First-principles data

- Co2PdPtCu4 (space group #99), +1.5% isotropic strain within the (001) plane: DFT-r2SCAN D(E) averaged from about 0.2 eV below to about 0.2 eV above EF 0.602 states/eV per atom, spin polarization near the Fermi level -49.23 %, largest on-site spin moment 2.037 μ_B
- TlBi (space group #123): DFT-r2SCAN D(E) averaged from about 0.4 eV below to about 0.4 eV above EF 0.467 states/eV per atom
- TaHf3Se2Te6 (space group P3m1): rev-vdW-DF2 formation energy per atom -0.7 eV per atom
- LiFeS2 (space group C2/m): vdW-DF-cx (remark: not the ground state; doubtful: it includes the strain energy of another functional's geometry) formation energy per atom -0.9 eV per atom
- CaSrTi2O6 (space group #99): DFT-PBE unit-cell parameter a 3.893 Å, cell length c 8.040 Å, theoretical density 4.354 g/cm3, ⟨dNN⟩ 2.031 Å, shortest Sr–neighbor distance in the first coordination shell 2.637 Å, longest Sr bond length in the first coordination shell 3.031 Å
- Al4PAs3 (space group P-43m), -1% uniaxial strain along [001]: DFT-PBEsol volume 22 A^3/atom
- Mg4SiGe (space group #123), +3% axial strain in the [100] direction: PET-MAD-S 1.6+D3(BJ) (machine-learned potential) energy relative to the unstrained structure 6.336 meV per atom, uniaxial stress σ (positive in tension) 3.203 GPa
- 4H-SiC, +3.6% shear deformation between [11-20] and [1-100]: DFT-r2SCAN theoretical energy band gap 2.3 eV; vs experimental value: unstrained SiC (4H, P63mc): band gap = 3.26 eV (indirect)
- InGa3Se2S2 (space group #156): MACE-MPA-0+D3(BJ) (machine-learned potential) min. optical phonon freq. at Γ (imag. as negative) 26.33 cm^-1
- Cd4SSe2Te (space group #6), +2% isotropic strain within the (001) plane: DFT-r2SCAN longest Se bond length in the first coordination shell 2.709 Å, strain along the (001) plane normal -2.156 %
- AuAg3In2 (space group #187): PBEsol+D3(BJ) D(E) averaged from about 0.2 eV below to about 0.2 eV above EF 0.229 states/eV per atom
- GaAl3As3Sb (space group Cm): DFT (LDA) harmonic average of the effective mass of holes over crystal directions 0.179 m_e